First-principles data

## a-SiO2 with an OH site density of 4.1 sites/nm², reaction Mo(MeCp)(CO)2(NO) → Mo(MeCp)(CO)(NO)* + CO (Mo(MeCp)(CO)2(NO) = dicarbonyl(methylcyclopentadienyl)(nitrosyl)molybdenum), 1.45 nm² cell, gas at 10 Pa
transition-state theory on optB88-vdW//r2SCAN+rVV10 results
remark: r2SCAN+rVV10 missed its lab check on sticking probabilities; a lower path may exist; one patch of a glass that a learned potential made; the slab has a lower form; with estimated vibrations
log10 of the rate constant from the adsorbed state in s⁻¹ at 250 °C: -6.3

## freestanding (112)-oriented tetragonal HfO2 (P42/nmc) thin film with a thickness of 8 cation layers, indexed on a 3.6 × 3.6 × 5.2 Å cell, with 3 HCl taken up on each face per 36 Å² cell
r2SCAN+rVV10 results
remark: not checked against measurements; it may have no barrier to the lower form; sensitive to the arrangement of H; only metastable; the k-mesh can miss a band edge
χ (bulk CBM, two-surface average): 3.94 eV